First-principles data

According to HSE06-D3(BJ)//r²SCAN+rVV10, the reaction butanal → butanal* (bound by its C and its O) on amorphous Al₂O₃ surface bearing 7.2 OH groups per nm² (surface cell area 1.11 nm²) (remark: not checked against measurements; one patch of a glass that a learned potential made; the product is barely a minimum; the slab has a lower form) has a reaction energy from the separated reactants to the adsorbed products of -0.66 eV.

According to RPBE//rev-vdW-DF2, H atom transfer from adsorbed HCHO to the Si-terminated CoSi₂(111) surface, leaving HCO* (remark: not checked against measurements) has a ΔE_r (each adsorbed species calculated separately) of -0.12 eV.

At the r²SCAN+rVV10//rev-vdW-DF2 level, splitting of CH₂CH* into co-products CH₂* and CH* on the (110) face of molybdenum (remark: not checked against measurements) shows a ΔE_r (each adsorbed species calculated separately) of -0.52 eV.

According to r²SCAN+rVV10, the reaction As (adatom) + Si (top layer) → As (top layer) + Si (adatom) (an adatom's exchange into the top layer) on clean (2×1)-reconstructed Si₀.₇₅Ge₀.₂₅(001) under −1.0% epitaxial strain, matched to Si (2.36 nm² supercell) (remark: not checked against measurements; a bare dimer is flat rather than buckled in some state; one random arrangement of the alloy) has a ΔE_rxn of 0.16 eV and a ΔE_r (product at best site found) of -0.31 eV.

At the r²SCAN+rVV10//rev-vdW-DF2 level, *WOF₃ → *WOF₂ + *F over W(110) (remark: this method puts whole depositions too far uphill) shows a ΔE_r (each adsorbed species calculated separately) of 0.18 eV.

According to r²SCAN+rVV10//rev-vdW-DF2, the reaction cyclo[CH2CH2CH2CH2CH2CH2]* → cyclo[CH2CH2CH2CH2CH2CH]* + H* on Ir(111) (remark: not checked against measurements) has a ΔE_r (each adsorbed species calculated separately) of -0.24 eV.

According to rev-vdW-DF2//r²SCAN+rVV10, the reaction Ru(C6H6)(chd) → Ru(chd)* + C6H6* (Ru(C6H6)(chd) = (benzene)(1,3-cyclohexadiene)ruthenium) at a full inhibitor layer of (dimethylamino)trimethylsilane (bound by SiMe3(NMe2) → SiC5H14N* + ½ H2; 1.9 per nm²) on bare Ru(0001) slab (surface cell area 1.57 nm²) (remark: not checked against measurements; the inhibitors move aside, over an unknown barrier) has a reaction energy from the separated reactants to the adsorbed products of -0.79 eV.

According to RPBE//rev-vdW-DF2, the reaction CpH* → (Cp)* + H* on Rh(211) (remark: not checked against measurements) has a ΔE_r (each adsorbed species calculated separately) of -0.14 eV.

At the r²SCAN+rVV10//rev-vdW-DF2 level, the reaction CH3CHO* → CH3CO* + H* on Ni-terminated δ-Ni2Si(100) (axes b < a < c) (remark: not checked against measurements) shows a ΔE_r (each adsorbed species calculated separately) of -0.34 eV.

According to r²SCAN on r²SCAN+rVV10 geometries, the reaction Si-H + HBr → Si-Br + H2 of one molecule with one Si-H bond in a-SiN:H with 20 at.% H (Si₄₄N₆₂H₂₆ model) (H bound to 1 Si is displaced from Si with 2 H and 2 N ligands, at a single representative 1.48 Å bond) (remark: the same calculation in r2SCAN+rVV10 missed its lab check on reaction energies; the glass is a bond-switching model) has an E(reacted glass) + E(gas-phase by-product) − E(pristine glass) − E(gas-phase reactant) of 0.12 eV.

At the r²SCAN+rVV10//rev-vdW-DF2 level, the reaction Al(CH3CH(CH2)CH3)2(CH3O)* → Al(CH3CH(CH2)CH3)2* + CH3O* on Al-terminated Al3Ta(110) (remark: this method puts whole depositions too far uphill; a bond is so stretched that an adsorbate may be little more than its pieces) shows a ΔE_r (each adsorbed species calculated separately) of 0.71 eV.

At the optB88-vdW//r²SCAN+rVV10 level, the reaction Ru(PhEt)(Et-chd·H)* + H2 → RuH(PhEt)* + Et-chd·H2 on amorphous SiO₂ surface with OH groups at a density of 4.1 nm⁻², following the adsorption step Ru(PhEt)(Et-chd) + O-H* → O-Ru(PhEt)(Et-chd·H)* (surface cell area 1.45 nm²) (remark: not checked against measurements; one patch of a glass that a learned potential made; the precursor's own reaction is doubtful; the slab has a lower form) shows a reaction energy from the separated reactants to the adsorbed products of -0.38 eV, an overall energy change of reaction from isolated reactants to isolated products of 0.51 eV and an energy of desorption of the volatile product of 0.89 eV.

At the RPBE//rev-vdW-DF2 level, the reaction SiCl2I* → SiCl2* + I* on Si-terminated Mo3Si(110) (remark: not checked against measurements) shows a ΔE_r (each adsorbed species calculated separately) of -0.05 eV.

At the r²SCAN+rVV10 level, the reaction Si-CH3 + H2O → Si-OH + CH4 of one molecule with one Si-CH3 bond in carbon-doped oxide (SiCOH) with one CH3 per Si (amorphous Si₂₂C₂₂O₃₃H₆₆ model) (one typical bond, r = 1.84 Å, θ(Si–C–X) = 109°/112°/112°, nearest neighbors of attacked Si: 3 O and 1 C, of leaving C: 3 H and 1 Si) (remark: this method missed its lab check on reaction energies; the glass is a bond-switching model) shows an E(reacted glass) + E(gas-phase by-product) − E(pristine glass) − E(gas-phase reactant) of -1.21 eV.

According to r²SCAN+rVV10, the reaction Si-C + H2 → Si-H + H-C of one molecule with one Si-C bond in a-SiOCN (11 at.% H, Si₄₀O₄₀N₁₈C₁₀H₁₄ supercell) (at one 1.93 Å bond picked as typical, with the attacked Si bonded to 1 O, 1 N and 2 C, and the leaving C to 4 Si at angles of 102°, 107° and 113° to the bond) (remark: this method missed its lab check on reaction energies; the glass is a bond-switching model) has an energy of the product minus that of the free molecule plus the empty glass of 1.15 eV.

At the RPBE//r²SCAN+rVV10 level, the reaction HfCl4 → HfCl3* + Cl* on clean TiC(100) (surface cell area 1.21 nm²) (remark: not checked against measurements) shows a reaction energy from the separated reactants to the adsorbed products of 0.46 eV.

According to r²SCAN+rVV10//rev-vdW-DF2, BN* + * → B* + N* on Si-terminated TaSi₂(10-12), with * a surface site (remark: not checked against measurements; the surface itself rearranges) has a ΔE_r (each adsorbed species calculated separately) of -0.14 eV.

According to HSE06-D3(BJ)//r²SCAN+rVV10, the reaction Te (adatom) + As (top layer) → Te (top layer) + As (adatom) (an adatom's exchange into the top layer) on clean InAs (110) (1.57 nm² supercell) (remark: not checked against measurements) has a ΔE_rxn of 0.42 eV and a ΔE_r (product at best site found) of 0.28 eV.

At the rev-vdW-DF2//r²SCAN+rVV10 level, the reaction [C4H9S]* + ZrCl4 → Cl* + [C4H9S]ZrCl3 at a full inhibitor layer of butanethiol (bound by BuSH → C4H9S* + ½ H2; 5.6 per nm²) on clean TiN(100) (surface cell area 1.78 nm²) (remark: not checked against measurements; other bonds change too; the reference layer relaxed to a lower form) shows an overall energy change of reaction from isolated reactants to isolated products of 1.80 eV.

At the RPBE//rev-vdW-DF2 level, the reaction TiCpCl* → Ti(Cp)* + Cl* on Al-terminated Al3Ti(110) (remark: this method puts whole depositions too far uphill) shows a ΔE_r (each adsorbed species calculated separately) of -0.11 eV.

At the HSE06-D3(BJ)//r²SCAN+rVV10 level, the reaction H(g) + CH3* → CH4(g) (abstraction by a radical) at a surface C atom at a step's edge on otherwise H-passivated 4H-SiC(0001) surface with bilayer-high steps (H on an adjacent C, 2.62 nm² surface cell) (remark: not checked against measurements) shows a reaction energy after desorption of the gaseous product, relative to the separated reactants of -1.22 eV.

At the r²SCAN+rVV10//rev-vdW-DF2 level, the reaction SiH* → H* + Si* on Sc/Si-terminated ScSi(010) (axes c < a < b) (remark: not checked against measurements; the program warned about an electronic state) shows a ΔE_r (each adsorbed species calculated separately) of -0.24 eV.

At the rev-vdW-DF2 level, the SiH₂Cl* → SiHCl* + H* step on the Si-terminated RhSi(011) slab (MnP prototype, axes b < a < c) (remark: not checked against measurements) shows a ΔE_r (each adsorbed species calculated separately) of -0.07 eV.

At the PBE0-D3(BJ) on r²SCAN+rVV10 geometries level, the reaction Se-Se + HF → Se-F + H-Se of one molecule with one Se-Se bond in amorphous phase of GeSe₂ (at one 2.41 Å bond picked for a low transition state and for a low product, with the attacked Se bonded to 1 Ge and 1 Se, and the leaving Se to 1 Ge and 1 Se at an angle of 86° to the bond) (remark: the same calculation in r2SCAN+rVV10 missed its lab check on reaction energies; a learned potential made the glass) shows an energy of the product minus that of the free molecule plus the empty glass of 0.93 eV.

According to r²SCAN on r²SCAN+rVV10 geometries, the reaction Si-N + HF → Si-F + H-N of one molecule with one Si-N bond in amorphous phase of Si₂N₂O (min. found across such bonds) (remark: the same calculation in r2SCAN+rVV10 missed its lab check on reaction energies; a learned potential made the glass; the attacked bond doesn't fully break) has an energy of the product minus that of the free molecule plus the empty glass of -1.34 eV.

According to rev-vdW-DF2, the reaction AlH(Cp)* → Al(Cp)* + H* on Al/Sc-terminated Al3Sc(111) (remark: this method puts whole depositions too far uphill) has a ΔE_r (each adsorbed species calculated separately) of -0.10 eV.

At the rev-vdW-DF2 level, Hf(NH)Cl₄* → Hf(NH)Cl₃* + Cl* on Hf/N-terminated HfN(100) (remark: this method puts whole depositions too far uphill; the program warned about an electronic state) shows a ΔE_r (each adsorbed species calculated separately) of -0.47 eV.

At the optB88-vdW//rev-vdW-DF2 level, *HCO → *CH + *O over Cu(111) (remark: not checked against measurements) shows a ΔE_r (each adsorbed species calculated separately) of 0.63 eV.

At the rev-vdW-DF2 level, the reaction Ti(CH3)Cl3* + SiH3* → Ti(CH3)Cl2* + SiH3Cl* on Si-terminated C49-TiSi2(021) (axes a < c < b) (remark: this method puts whole depositions too far uphill; the surface itself rearranges) shows a ΔE_r (each adsorbed species calculated separately) of -0.18 eV.

According to optB88-vdW//rev-vdW-DF2, CH₃CCH* → CH₃CC* + H* on Al/Ni-terminated NiAl(110) (remark: not checked against measurements) has a ΔE_r (each adsorbed species calculated separately) of 0.42 eV.

At the rev-vdW-DF2 level, SiCl₄* → SiCl₃* + Cl* on Co/Si-terminated CoSi(100) (remark: not checked against measurements) shows a ΔE_r (each adsorbed species calculated separately) of -1.24 eV.

At the r²SCAN+rVV10//rev-vdW-DF2 level, the reaction cyclo[CH(SiI)CHCHCHCH]* → (Cp)* + SiI* on Si-terminated hexagonal MoSi2(10-11) (remark: not checked against measurements) shows a ΔE_r (each adsorbed species calculated separately) of 0.49 eV.